{"compound": "rhombohedral NiCo2HfO6", "space_group": "R3, No. 146", "system": "+2.4% (0001) biaxial strain, out-of-plane dimension fixed", "method": "PBEsol", "average in-plane stress (σ_xx + σ_yy)/2 (tensile > 0) [GPa]": 11.63}
{"compound": "trigonal CoPt", "space_group": "P-3m1, No. 164", "system": "(0001)-plane biaxial strain: +1%", "method": "PBEsol", "average in-plane stress (σ_xx + σ_yy)/2 (tensile > 0) [GPa]": 4.801}
{"compound": "cubic TiTaFeCo", "space_group": "F-43m, No. 216", "system": "(001)-plane biaxial strain: -2%", "method": "r²SCAN", "average in-plane stress (σ_xx + σ_yy)/2 (tensile > 0) [GPa]": -6.749}
{"compound": "In2AlN2As", "space_group": "P3m1", "system": "+1% biaxial strain in the (0001) plane", "method": "GAM", "average in-plane stress (σ_xx + σ_yy)/2 (tensile > 0) [GPa]": 1.435}
{"compound": "cubic TaRuCoGa", "space_group": "F-43m, No. 216", "system": "(111)-plane biaxial strain: -1%", "method": "r²SCAN", "average in-plane stress (σ_xx + σ_yy)/2 (tensile > 0) [GPa]": -4.425}
{"compound": "MgCdZn4O6", "space_group": "P3", "system": "+3% biaxial strain in the (0001) plane, other dimensions held", "method": "r²SCAN", "average in-plane stress (σ_xx + σ_yy)/2 (tensile > 0) [GPa]": 8.326}
{"compound": "monoclinic HfO2", "system": "(001)-plane biaxial strain: -2.25%", "method": "PBEsol", "average in-plane stress (σ_xx + σ_yy)/2 (tensile > 0) [GPa]": -10.30}
{"compound": "AgCu4CoSn2", "space_group": "Pmm2", "system": "+1% biaxial strain in the (010) plane", "method": "PBEsol", "average in-plane stress (σ_xx + σ_yy)/2 (tensile > 0) [GPa]": 1.995}
{"compound": "half-Heusler MgCuSb", "system": "(001)-plane biaxial strain: +3%", "method": "PBEsol+D3(BJ)", "remark": "doubtful", "average in-plane stress (σ_xx + σ_yy)/2 (tensile > 0) [GPa]": 3.789}
{"compound": "tetragonal Zr3TiO8", "space_group": "I-42m, No. 121", "system": "(001)-plane biaxial strain: +1.6%", "method": "PBEsol", "average in-plane stress (σ_xx + σ_yy)/2 (tensile > 0) [GPa]": 7.681}
{"compound": "C31H19N3", "space_group": "Cc", "system": "-1% biaxial strain in the (001) plane", "method": "r²SCAN+D3(BJ)", "average in-plane stress (σ_xx + σ_yy)/2 (tensile > 0) [GPa]": -0.168}
{"compound": "tetragonal YCu2Sn2", "space_group": "P4/nmm, No. 129", "system": "(001)-plane biaxial strain: +2%", "method": "r²SCAN", "average in-plane stress (σ_xx + σ_yy)/2 (tensile > 0) [GPa]": 2.269}
{"compound": "orthorhombic Ba2ZnAl", "space_group": "Imm2, No. 44", "system": "-2.25% (100) biaxial strain, out-of-plane dimension fixed", "method": "optB88-vdW", "average in-plane stress (σ_xx + σ_yy)/2 (tensile > 0) [GPa]": -1.653}
{"compound": "orthorhombic BrI", "space_group": "Cmcm, No. 63", "system": "-3% (001) biaxial strain, out-of-plane dimension fixed", "method": "r²SCAN+D3(BJ)", "average in-plane stress (σ_xx + σ_yy)/2 (tensile > 0) [GPa]": -0.720}
{"compound": "orthorhombic Na2CuSbS4", "space_group": "Amm2, No. 38", "system": "(001)-plane biaxial strain: -1.5%", "method": "PBEsol", "average in-plane stress (σ_xx + σ_yy)/2 (tensile > 0) [GPa]": -0.541}
{"compound": "InBi", "space_group": "P4/nmm", "system": "-2.4% biaxial strain in the (100) plane", "method": "MS0", "average in-plane stress (σ_xx + σ_yy)/2 (tensile > 0) [GPa]": -1.182}
{"compound": "monoclinic YbPt5", "space_group": "Cm, No. 8", "system": "+2% (001) biaxial strain, out-of-plane dimension fixed", "method": "PBEsol", "average in-plane stress (σ_xx + σ_yy)/2 (tensile > 0) [GPa]": 8.100}
{"compound": "cubic In2Si2O7", "space_group": "Fd-3m, No. 227", "system": "+2% (001) biaxial strain, out-of-plane dimension fixed", "method": "r²SCAN", "average in-plane stress (σ_xx + σ_yy)/2 (tensile > 0) [GPa]": 11.36}
{"compound": "tetragonal SnPbSeTe", "space_group": "P4/nmm, No. 129", "system": "(001)-plane biaxial strain: +1.5%", "method": "r²SCAN+rVV10", "average in-plane stress (σ_xx + σ_yy)/2 (tensile > 0) [GPa]": 1.876}
{"compound": "HfZrIr2Co2In2", "space_group": "P-4m2", "system": "-1.6% biaxial strain in the (001) plane", "method": "PBEsol", "average in-plane stress (σ_xx + σ_yy)/2 (tensile > 0) [GPa]": -2.759}
{"compound": "C6H14P4O4Te2", "space_group": "P-1", "system": "+2.4% biaxial strain in the (001) plane, other dimensions held", "method": "PET-MAD-S 1.6+D3(BJ) (machine-learned potential)", "average in-plane stress (σ_xx + σ_yy)/2 (tensile > 0) [GPa]": 0.419}
{"compound": "tetragonal LaNd2SnO", "space_group": "P4/mmm, No. 123", "system": "(001)-plane biaxial strain: +1%", "method": "HSE06", "average in-plane stress (σ_xx + σ_yy)/2 (tensile > 0) [GPa]": 1.383}
{"compound": "hexagonal Ca3Au2AgTl3", "space_group": "P-62m, No. 189", "system": "(0001)-plane biaxial strain: +1.5%", "method": "r²SCAN", "average in-plane stress (σ_xx + σ_yy)/2 (tensile > 0) [GPa]": 1.468}
{"compound": "tetragonal Pd5PbAs", "space_group": "P4/mmm, No. 123", "system": "-2.4% (001) biaxial strain, out-of-plane dimension fixed", "method": "r²SCAN", "average in-plane stress (σ_xx + σ_yy)/2 (tensile > 0) [GPa]": -9.437}